DFT results

According to transition-state theory on ωB97M-V//PBE0-D3(BJ), the gas-phase reaction Sn(NEt2)4 → SnH(NEt2)3 + EtN=CHMe (remark: not checked against measurements) has a log10[k∞(200 °C)/s⁻¹] of -10.8, a log10[k∞(300 °C)/s⁻¹] of -6.6 and a log10[k∞(400 °C)/s⁻¹] of -3.6.
At the transition-state theory on ωB97M-V//PBE0-D3(BJ) level, the gas-phase reaction GeH3(OEt) → GeH4 + MeCHO (remark: not checked against measurements) shows a log10[k∞(200 °C)/s⁻¹] of -16.4, a log10[k∞(300 °C)/s⁻¹] of -11.1 and a log10[k∞(400 °C)/s⁻¹] of -7.5.
According to transition-state theory on ωB97M-V//PBE0-D3(BJ), the gas-phase reaction PH2(NHMe) → PH + MeNH2 (remark: not checked against measurements; the products need a change of spin) has a log10[k∞(200 °C)/s⁻¹] of -12.7, a log10[k∞(300 °C)/s⁻¹] of -8.1 and a log10[k∞(400 °C)/s⁻¹] of -5.0.
At the transition-state theory on r²SCAN-D4//PBE0-D3(BJ) level, the gas-phase reaction Sn(tBu)Cl3 → SnHCl3 + Me2C=CH2 (remark: not checked against measurements) shows a log10[k∞(200 °C)/s⁻¹] of -20.1, a log10[k∞(300 °C)/s⁻¹] of -14.2 and a log10[k∞(400 °C)/s⁻¹] of -10.1.
At the transition-state theory on CCSD(T)//PBE0-D3(BJ) level, the gas-phase reaction MoHCl4 → MoCl3 + HCl (remark: not checked against measurements; the program warned about an electronic state; the products need a change of spin) shows a log10[k∞(200 °C)/s⁻¹] of 1.8, a log10[k∞(300 °C)/s⁻¹] of 4.0 and a log10[k∞(400 °C)/s⁻¹] of 5.5.
At the transition-state theory on r²SCAN-D4//PBE0-D3(BJ) level, the gas-phase reaction HfCl3(StBu) → HfCl3(SH) + Me2C=CH2 (remark: not checked against measurements) shows a log10[k∞(200 °C)/s⁻¹] of -1.9, a log10[k∞(300 °C)/s⁻¹] of 0.9 and a log10[k∞(400 °C)/s⁻¹] of 2.9.
According to transition-state theory on PBE0-D3(BJ), the gas-phase reaction SiH2(NMe2)2 → SiH(NMe2) + HNMe2 (remark: not checked against measurements) has a log10[k∞(200 °C)/s⁻¹] of -16.5, a log10[k∞(300 °C)/s⁻¹] of -11.2 and a log10[k∞(400 °C)/s⁻¹] of -7.5.
According to transition-state theory on ωB97M(2)//PBE0-D3(BJ), the gas-phase reaction B(OMe)3 → BH(OMe)2 + HCHO (remark: not checked against measurements) has a log10[k∞(200 °C)/s⁻¹] of -21.5, a log10[k∞(300 °C)/s⁻¹] of -15.3 and a log10[k∞(400 °C)/s⁻¹] of -10.9.